Simulation summary

| crystal | system | functional | remark | result |
|---|---|---|---|---|
| H-passivated Si(100)-2×1 (one H on every dimer atom) after an uptake of 0.8 HF/nm² | recoil ejection of SiHF from the surface, 6.135 eV center-of-mass recoil of SiHF along the outward normal, with its Si atom 1.34 Å below the highest atom and 2 Si-Si bonds to the substrate, cell area 1.18 nm², T = 0 K, one trajectory | r²SCAN molecular dynamics | - | potential energy gain after 11.8 fs 0.96 eV; potential energy gain after 22.3 fs 2.22 eV; potential energy gain after 37.3 fs 3.63 eV; potential energy gain after 61.3 fs 4.93 eV; potential energy gain after 106.3 fs 5.44 eV; potential energy gain after 157.3 fs 4.48 eV |
| bare W(100) | one impact of a neutral 25 eV He atom, incident along the normal, on a line that passes 0.35 Å from W 1.5 Å below the top and 1.87 Å from W 3.1 Å below the top, slab at 0 K, depths below the host's highest atom, negative above it | r²SCAN molecular dynamics | one trajectory, not a mean | potential energy gain after 0.4 fs 0.11 eV; potential energy gain after 2.3 fs 0.36 eV; potential energy gain after 4.1 fs 0.98 eV; potential energy gain after 6.1 fs 2.22 eV; potential energy gain after 8.1 fs 3.93 eV; potential energy gain after 10.2 fs 15.04 eV |
| α-quartz SiO2(0001) with 9.7 geminal silanols per nm², then modified (OH replaced by F: 6.3 per nm²) | recoil ejection of SiF2 from the surface, SiF2 launched as a whole with 17.77 eV along the outward normal, its Si having 2 bonds to surface O and lying 1.28 Å below the outermost atom, 1.44 nm² surface cell, T = 0 K, single trajectory | r²SCAN molecular dynamics | may be off, as the trajectory didn't conserve energy well | potential energy gain after 7.51 fs 2.39 eV; potential energy gain after 16.49 fs 5.76 eV; potential energy gain after 26.23 fs 8.63 eV; potential energy gain after 42.73 fs 11.38 eV; potential energy gain after 84.73 fs 14.37 eV; potential energy gain after 200.23 fs 12.42 eV |
| bare Pt(111) | one impact of a neutral 6.8 eV Xe atom, incident at 45° from the normal, on a line that passes 1.84 Å from Pt at the top and 1.91 Å from Pt at the top, slab at 0 K, depths below the host's highest atom, negative above it | r²SCAN molecular dynamics | one trajectory, not a mean | potential energy gain after 113 fs 2.10 eV; potential energy gain after 134.2 fs 1.88 eV; potential energy gain after 189.1 fs 1.74 eV; potential energy gain after 242.4 fs 1.70 eV; potential energy gain after 295.2 fs 1.56 eV; potential energy gain after 348.2 fs 0.90 eV |